Within LDA, Pd3 Ti2 (C2/m) (remark: doubtful: it includes the strain energy of another functional's geometry) is found to have a ΔHf of -0.6 eV per atom.

Within PET-OMat-S (machine-learned potential), Ba1 Ga1 Ni1 (P-6m2) is found to have a ΔHf of -0.2 eV per atom.

Within r2SCAN+D3(BJ), ordered Cd₀.₅Hg₀.₅Sb₂S₄ (C2/m) is found to have a ΔHf of -0.4 eV per atom.

As4 Ru1 (P-1) was studied in SevenNet-l3i5 (machine-learned potential), where its ΔHf equals -0.2 eV per atom.

Within r²SCAN, ordered KRbS₀.₅Se₀.₅ (P4mm) is found to have a ΔHf of -1.2 eV per atom.

Within r²SCAN, Ag8 Au2 In1 Sn1 (Cm) is found to have a ΔHf of 0.0 eV per atom.

Mg5 Pd3 Sc1 Zn3 (Imm2) was studied in GGA-PBEsol, where its ΔHf equals -0.4 eV per atom.

Within WC, Mo5 Nb3 (P4/mmm) (remark: doubtful: it includes the strain energy of another functional's geometry) is found to have a ΔHf of -0.1 eV per atom.

ordered Cd₀.₂₅Hg₀.₇₅S (P-43m) was studied in AM05, where its ΔHf equals -0.4 eV per atom.

Within r²SCAN, CsRb7Te4 (Pm) is found to have a ΔHf of -1.2 eV per atom.

Within PET-MAD-S 1.6+D3(BJ) (machine-learned potential), MgP₄ (magnesium tetraphosphide) (P2₁/c) is found to have a ΔHf of -0.4 eV per atom.

chalcopyrite MgSiP2 (I-42d) was studied in HSE (remark: doubtful: it includes the strain energy of another functional's geometry), where its ΔHf equals -0.5 eV per atom.